Ag2BaGe2(103) slab [I4/mmm]
functional: PBE
specific surface energy: 0.61 J m-2

BaNH(110) slab [I4mm]
functional: r²SCAN+rVV10
specific surface energy: 0.36 J m-2

HfPS(001) slab [P4/nmm]
functional: r2SCAN
specific surface energy: 0.28 J m-2

Ce2Hf4W9Re3 [P-3m1], (0001) surface
functional: PBE
specific surface energy: 2.01 J m-2

Ir2CsSi2(001) slab [I4/mmm]
functional: r²SCAN+rVV10
specific surface energy: 0.50 J m-2

RaBaPd2P2 [P21], (10-1) surface
functional: r2SCAN
specific surface energy: 0.67 J m-2

H-LaBO3(111) slab [P2_1/m]
functional: r²SCAN+rVV10
specific surface energy: 0.99 J m-2

Ta3Sr2Li2O10(001) slab [I4/mmm], another cut of the same face
functional: r2SCAN
specific surface energy: 1.35 J m-2